amorphous HfO$_2$ on an amorphous InGaZn$_4$O$_7$ substrate, O vacancy with added F (charge +1; 0.3 Å into the amorphous InGaZn4O7 from the interface; nearest its centre are F at 0.0 Å, Ga at 1.9 Å and Hf at 2.1 Å) in a stack by PBEsol on HSE06 geometries (remark: atoms' shifts narrowly missed their lab check; one small model of the interface) => defect-induced initial-state ΔE$_B$(Ga 2p) for one atom at a distance of 1.9 Å from the defect center 0.52 eV, defect-induced initial-state ΔE$_B$(Hf 4f) for one atom at a distance of 2.1 Å from the defect center 0.39 eV, defect-induced initial-state ΔE$_B$(Zn 2p) for one atom at a distance of 2.6 Å from the defect center 0.11 eV, defect-induced initial-state ΔE$_B$(O 1s) for one atom at a distance of 2.7 Å from the defect center 0.47 eV, defect-induced initial-state O 1s binding-energy shift averaged over 2 atoms 2.8 Å from the defect center (lower-valued of 2 site types at that distance) 0.17 eV, defect-induced O 1s XPS binding energy shift in the initial-state approximation for the one atom of the higher-valued of 2 types located 2.8 Å from the center of the defect 0.27 eV
Si$_3$N$_4$ on polar GaN surfaces, Ga dangling bond (backed by three N) (charge +1; 1.1 Å into the GaN from the interface at the Ga face (0001) of GaN; nearest its centre are Ga at 0.0 Å, N at 1.9 Å and N at 1.9 Å) in a stack by PBEsol on HSE06 geometries (remark: atoms' shifts narrowly missed their lab check; one small model of the interface) => defect-induced initial-state ΔE$_B$(Ga 2p) for one atom at a distance of 0.0 Å from the defect center 1.22 eV, defect-induced initial-state N 1s binding-energy shift for one atom 1.9 Å from the defect center (3rd highest value among 3 site types at that distance) 0.62 eV, initial-state ΔBE(N 1s) due to the defect (single atom, 2nd highest ΔBE of 3 site types 1.9 Å from defect center) 0.72 eV, initial-state N 1s BE shift due to the defect for the atom with the highest of 3 distinct values 1.9 Å from its center 0.81 eV, defect-induced initial-state ΔE$_B$(N 1s) for one atom at a distance of 2.8 Å from the defect center 0.55 eV, defect-induced initial-state Ga 2p binding-energy shift averaged over 2 atoms 2.9 Å from the defect center (lower-valued of 2 site types at that distance) 0.48 eV
SiO$_2$ on polar GaN surfaces, Ga dangling bond (backed by three N) (charge +1; 1.1 Å into the GaN from the interface at the Ga face (0001) of GaN; nearest its centre are Ga at 0.0 Å, N at 1.9 Å and N at 1.9 Å) in a stack by PBEsol on HSE06 geometries (remark: atoms' shifts narrowly missed their lab check; one small model of the interface) => defect-induced initial-state ΔE$_B$(Ga 2p) for one atom at a distance of 0.0 Å from the defect center 1.71 eV, defect-induced initial-state N 1s binding-energy shift for one atom 1.9 Å from the defect center (3rd highest value among 3 site types at that distance) 0.83 eV, initial-state ΔBE(N 1s) due to the defect (single atom, 2nd highest ΔBE of 3 site types 1.9 Å from defect center) 0.90 eV, initial-state N 1s BE shift due to the defect for the atom with the highest of 3 distinct values 1.9 Å from its center 0.96 eV, defect-induced initial-state ΔE$_B$(N 1s) for one atom at a distance of 2.9 Å from the defect center 0.62 eV, defect-induced Ga 2p core-level binding energy shift (initial-state approximation, single atom at 2.9 Å from the defect centre, lower-valued of 2 groups there) 0.62 eV
amorphous Al$_2$O$_3$ on an amorphous InGa$_3$Zn$_2$O$_8$ substrate, O vacancy with added 2 H (charge +2; 0.9 Å into the amorphous InGa3Zn2O8 from the interface; nearest its centre are O at 1.7 Å, H at 1.8 Å and O at 1.8 Å) in a stack by PBEsol on HSE06 geometries (remark: atoms' shifts narrowly missed their lab check; one small model of the interface; includes a wider rearrangement of the stack) => defect-induced initial-state ΔE$_B$(Ga 2p) for one atom at a distance of 2.9 Å from the defect center 0.39 eV, defect-induced initial-state ΔE$_B$(O 1s) for one atom at a distance of 3.1 Å from the defect center -0.04 eV, defect-induced initial-state ΔE$_B$(O 1s) for one atom at a distance of 3.3 Å from the defect center 0.67 eV, defect-induced initial-state ΔE$_B$(Ga 2p) for one atom at a distance of 3.4 Å from the defect center -0.23 eV, defect-induced initial-state ΔE$_B$(O 1s) for one atom at a distance of 3.4 Å from the defect center 0.21 eV, defect-induced initial-state ΔE$_B$(O 1s) for one atom at a distance of 3.6 Å from the defect center 0.16 eV
amorphous HfO$_2$ on an amorphous InGaZnO$_4$ substrate, O vacancy with added F (charge +1; 2.6 Å into the amorphous InGaZnO4 from the interface; nearest its centre are F at 0.0 Å, Ga at 1.9 Å and In at 2.3 Å) in a stack by PBEsol on HSE06 geometries (remark: atoms' shifts narrowly missed their lab check; one small model of the interface; includes a wider rearrangement of the stack) => defect-induced initial-state ΔE$_B$(Ga 2p) for one atom at a distance of 1.9 Å from the defect center 0.60 eV, defect-induced initial-state ΔE$_B$(In 3d) for one atom at a distance of 2.3 Å from the defect center 0.29 eV, defect-induced initial-state ΔE$_B$(In 3d) for one atom at a distance of 2.4 Å from the defect center 0.38 eV, defect-induced initial-state ΔE$_B$(O 1s) for one atom at a distance of 2.7 Å from the defect center 0.30 eV, defect-induced O 1s core-level binding energy shift (initial-state approximation, single atom at 2.8 Å from the defect centre, lower-valued of 2 groups there) 0.24 eV, defect-induced O 1s XPS binding energy shift in the initial-state approximation for the one atom of the higher-valued of 2 types located 2.8 Å from the center of the defect 0.42 eV